| compound | space group | case | measured | functional | remark | electron effective mass [electron masses] |
|---|---|---|---|---|---|---|
| trigonal W3S2Se2Te2 | P3m1 | P = 1.5 GPa | - | rev-vdW-DF2 | - | 0.56 |
| orthorhombic CTe2 | Pbcn | P = 1 GPa | - | rVV10 | doubtful: the gap is so narrow that the bands may be inverted | 0.48 |
| SiCl2F3I | Cmce | at 1 GPa | - | N12 | - | 1.70 |
| trigonal AgGaP2Se6 | P-31c | - | - | rev-vdW-DF2 | - | 0.17 |
| C6Br6 | P21/c | - | - | r2SCAN+D3(BJ)-ATM | - | 0.64 |
| trigonal Sr4TaNbO9 | P3c1 | - | - | r²SCAN | - | 2.72 |
| orthorhombic K3AuGe4 | Pmmn | - | - | PBEsol | doubtful | 0.65 |
| monoclinic GaBr2 | C2/m | - | - | LDA | - | 0.31 |
| monoclinic CsCdInP2 | C2/m | - | - | WC | - | 0.15 |
| trigonal Be3Zn3S4Te2 | P3m1 | - | - | HSE06 | - | 0.24 |
| monoclinic C12H32N2Se9 | C2 | - | - | r2SCAN+D3(BJ) | - | 3.76 |
| YGeTaO6 | P42nm | - | - | OFR2 | - | 1.16 |
| stannite Cu2ZnSiS4 | I-42m | - | - | PBEsol | - | 0.20 |
| Ba3MgTa2O9 | P-3m1 | - | - | PBEsol | - | 0.68 |
| tetragonal Pb2Lu2O5 | P4/mmm | - | - | PBEsol | - | 0.23 |
| monoclinic C6Cl4O2 | P2_1/c | P = 3 GPa | - | HSE06+D3(BJ) | doubtful | 2.47 |
| triclinic C8H14O6Se2 | P-1 | - | - | OFR2 | doubtful | 1.90 |
| rhombohedral Cd2HfTiO6 | R3 | ε_[0001] = -3%, uniaxial | - | HSE06 | - | 0.79 |
| trigonal ZrSnPtS6 | P3m1 | - | - | rev-vdW-DF2 | - | 0.54 |
| triclinic C6H17SbN2O5 | P-1 | - | - | PBEsol+D3(BJ) | - | 1.23 |
| C14H24Si2 | C2/m | at 1.5 GPa | - | HISS | doubtful | 1.80 |
| trigonal Li2AgF3 | P-3m1 | P = 6 GPa | - | r²SCAN | - | 1.23 |
| triclinic C46H26Br6N8O12 | P-1 | - | - | vdW-DF2 | doubtful | 7.57 |
| C5FeO5 | C2/c | +1.2% biaxial strain in the (100) plane | - | rVV10 | - | 4.79 |
| orthorhombic CdP2 | Pna2_1 | (100) biaxial strain, ε = +1% | - | MVS | - | 0.52 |
| cubic Tl2RbAsF6 | Fm-3m | - | - | PBEsol | - | 0.74 |
| triclinic BeHgZn2Te2Se2 | P1 | - | - | PBEsol | - | 0.09 |
| body-centered cubic Ar | - | - | Ar (solid, Fm-3m): electron mass 0.5 m_e (from Wannier series of Xe impurity, impurity exciton spectra) | mTASK | - | 0.61 |
| hexagonal WS2 | P-6m2 | P = 3 GPa | - | r2SCAN+rVV10 | - | 0.56 |
| monoclinic AgNCO | P2_1/m | P = 4.5 GPa | - | rev-vdW-DF2 | doubtful | 1.53 |
| tetragonal GeBr4 | I-42m | P = 6 GPa | - | r2SCAN+D3(BJ) | - | 0.63 |
| SnPt3S8 | C2/m | +2.4% biaxial strain in the (100) plane | - | rev-vdW-DF2 | doubtful: the gap is so narrow that the bands may be inverted | 0.35 |